| Crystal | Space group | Method | Remark | Magnetic moment [μB per atom] |
|---|---|---|---|---|
| monoclinic Ti7Cl16 (titanium chloride) | P2_1/c, no. 14 | r2SCAN+U | - | 0.00 |
| tetragonal BaK2SiTe4 | P-42_1c, no. 114 | r2SCAN+rVV10 | - | 0.00 |
| rhombohedral TlLa3O6 (thallium lanthanum oxide) | R-3, no. 148 | r²SCAN | - | 0.00 |
| orthorhombic Ti2BiSb3 (titanium bismuth antimonide) | Fmm2, no. 42 | r²SCAN | - | 0.00 |
| hexagonal KAuTe (potassium gold telluride) | P6_3/mmc, no. 194 | r²SCAN | - | 0.00 |
| rhombohedral BaO11P2ReTa | R3, no. 146 | r²SCAN | the magnetic order is undecided | 0.12 |
| monoclinic TaIr4Ge (tantalum iridium germanide) | P2_1/m, no. 11 | r²SCAN | - | 0.00 |
| CuZn7Al7SnP8S8 | R3m | r2SCANh | - | 0.00 |
| monoclinic N2Na2O5 | C2, no. 5 | r²SCAN | - | 0.00 |
| β-CrO4P | Cmcm, no. 63 | r²SCAN | - | 0.00 |
| triclinic O41Te20 | P1, no. 1 | B3LYP | - | 0.00 |
| tetragonal Be4ThN4 (beryllium thorium nitride) | I4/mcm, no. 140 | SCAN | - | 0.00 |
| RbKLi2Mn4As4 | Pmma | r²SCAN | - | 0.00 |
| orthorhombic CuNb3O8 (copper niobium oxide) | Cmcm, no. 63 | r²SCAN | - | 0.00 |
| NaScMg2Hf2 | P-6m2 | r2SCAN+rVV10 | the magnetic order is undecided | 0.06 |
| hexagonal intermetallic WOs3Ir3 | P6_3/m, no. 176 | r²SCAN | - | 0.00 |
| Sc2Nb2AlC2Cl | R-3m | r²SCAN | - | 0.00 |
| triclinic Lu3O24SiTaV7 | P1, no. 1 | HSE06 | the magnetic order is undecided | 0.14 |
| trigonal Be11SnSe12 (beryllium tin selenide) | P-31m, no. 162 | HSE06 | - | 0.00 |
| cubic PtGaGe (platinum gallium germanide) | F-43m, no. 216 | r²SCAN | - | 0.00 |
| β-O3Te | - | HSE06 | - | 0.00 |
| orthorhombic ClScSi3Zr | Cmcm, no. 63 | r²SCAN | - | 0.00 |
| monoclinic RbMgAlP2 (rubidium magnesium aluminum phosphide) | P2/c, no. 13 | r²SCAN | - | 0.00 |
| monoclinic Ca3OSi | C2/c, no. 15 | r2SCAN+rVV10 | - | 0.00 |
| cubic Y3IrS6 (yttrium iridium sulfide) | Ia-3, no. 206 | r²SCAN | - | 0.00 |
| hexagonal FHMgO5Pt2 | P6_3/m, no. 176 | r²SCAN | - | 0.00 |
| monoclinic Rb2BeO2 (rubidium beryllium oxide) | P2_1/c, no. 14 | r²SCAN | - | 0.00 |
| trigonal As2MoTe2 | P3m1, no. 156 | r2SCAN+rVV10 | - | 0.00 |
| orthorhombic Hf3Au2N2 (hafnium gold nitride) | Pmmn, no. 59 | r²SCAN | - | 0.00 |
| NiAs-type PtSn | - | r²SCAN | - | 0.00 |
| orthorhombic Mg2O4Si | Cmc2_1, no. 36 | r²SCAN | - | 0.00 |
| tetragonal Ag7As16BeCdIn23Se16 | P-42m, no. 111 | HSEsol | - | 0.00 |